First-principles data

crystal, symmetry, system, theory, remark, result
CuIn₂Ga₂Sb₂PTe₂, I4̄m2, "neutral copper vacancy defect (Vac_Cu), Cu-rich", r²SCAN+rVV10, -, formation energy 0.14 eV
(001)-oriented NaSbBr₄ surface, P2/c, -, r²SCAN+rVV10, -, surface energy σ 0.17 J/m2
RbGe₃As₃, Pnma, -, r²SCAN, -, atomic volume 27.7 Å3/atom
(112̄1)-oriented hexagonal Pd₂Ge surface, -, -, RPBE, "on the second side of (11−21), next to Pd", "Ea(CH₄(g) dissociative adsorption, RPBE) 1.17 eV; RPBE transition-state energy for CH₄ dissociation 1.17 eV; E_ads(dissociated CH₄, adjacent fragments, RPBE) 0.86 eV"
BaLaAuS₃, Cmcm, -, r²SCAN, -, ΔHf -1.89 eV per atom
ordered AgIn₀.₅Ga₀.₅O₂, P3̄m1, -, "r²SCAN, averaged at 300 K, over all directions", -, mean hole effective mass mh* 1.89 m_0
Sb8Te9, R-3m, -, HSE, -, calculated VBM–CBM gap 0.07 eV
Gd₂WO₆, P2₁2₁2₁, -, "HSE06, on the structure from r²SCAN", -, optical dielectric constant 4.17
ordered AlSb₀.₂₅As₀.₇₅, P4̄3m, -, HSEsol, -, calculated VBM–CBM gap 1.30 eV
κ-Hf₉Mo₄B, -, -, r²SCAN, -, B0 151 GPa
CsAuTe, Pmma, -, HSE, -, calculated minimum direct band gap 1.77 eV; bandgap calculated with spin–orbit coupling (SOC) 1.65 eV
2H-VS₂, -, -, r²SCAN+rVV10, -, exfoliation energy (E_exf) 21.7 meV/Å²; exfoliation energy E_exf (dispersion term omitted) 4.11 meV/Å²
ZrSn₂, Fddd, -, r²SCAN+rVV10, -, theoretical density 8.08 g/cc; energy relative to competing phases -79 meV per atom; cohesion energy 4.80 eV per atom; DOS(EF) 0.33 per eV per atom
Ba₅Ru₂O₉(O₂), C2/c, -, r²SCAN, -, theoretical density 6.34 g/cc; energy relative to competing phases -27 meV per atom; cohesion energy 5.27 eV per atom
LaP₃O₉, C222₁, -, HSE, -, calculated VBM–CBM gap 7.56 eV
ordered NbW₀.₁₂₅Mo₀.₈₇₅O₄, Fmm2, -, r²SCAN+U, -, atomic volume 11.9 Å3/atom